Calculated properties

LDA gives Ir2Ni2GeSi (P4mm) (remark: doubtful: it includes the strain energy of another functional's geometry) an E_form of -0.34 eV per atom.

PBEsol gives W3Ru2 (R-3m) a minimum optical phonon frequency ω_min at the Γ point (imaginary modes negative) of 29.67 1/cm.

HSE06 gives In4SiS4 (Cc) ([010] axis strained uniaxially by -1%) a computed lowest direct band-gap energy E_dir of 0.931 eV.

PBEsol predicts that FeNi2Au (R-3m) (ε_biax = -1.5% in the (0001) plane) has a D(E) averaged from about 0.2 eV below to about 0.2 eV above EF of 0.860 states/eV per atom, a ⟨vF⟩ of 3.834 10⁵ m/s, a spin polarization near the Fermi level of -60.53 %, a maximum atom-resolved spin moment of 2.650 μB, a total energy per atom referenced to zero strain of 6.152 meV/atom and an average in-plane normal stress (+ tensile, − compressive) of -5.583 GPa.

r²SCAN predicts that In3Ga2AsSb4 (Imm2) has a 589 nm reflectivity of 41.06 %, an index of refraction n for 589 nm light of 4.008, an extinction coefficient at 589 nm of 1.457, an index of refraction n for 193 nm light of 0.869 and an extinction coefficient at 193 nm of 2.241.

HSE06 gives Ca3Ag2Sn (P4/mmm) an E_form of -0.41 eV per atom.

LDA predicts that SrLi2Pd (Cmcm) has a mean atomic volume of 21.7 Å3/atom.

PET-MAD-S 1.6 (machine-learned potential) predicts that Hf3ZrSb2As2 (P-3m1) (P-3m1 atomic arrangement with 20% mixed pairs) has an E_form of -0.97 eV per atom.